First-principles data

Formula; Space group; System; Functional; Remark; Calculated bandgap energy [eV]
O6RuTeTl; P312, no. 149; (11-20) slab, 7.9 Å thick layer; hybrid DFT (HSE06); doubtful; 0.41
S2SnZn; P63mc, no. 186; two-dimensional crystal, 2 ML; r²SCAN+rVV10; -; 0.00
Cu3Ga3Rh; P63/m, no. 176; -; DFT (PBEsol); -; 0.00
Br3Cl3KV2; Cm, no. 8; -; DFT (r2SCAN); -; 0.00
CuO8P2Sr2; C2/m, no. 12; (001) slab, 12.6 Å thick layer; HISS; not the ground state; 4.75
AgCuF6; R-3, no. 148; -; HISS; -; 3.55
Ba2La4O2Sb3; I4/mmm, no. 139; (101) slab, 4.8 Å thick layer; hybrid DFT (HSE06); -; 0.00
GaPt2Sn2Y2; P1, no. 1; -; DFT (PBEsol); -; 0.00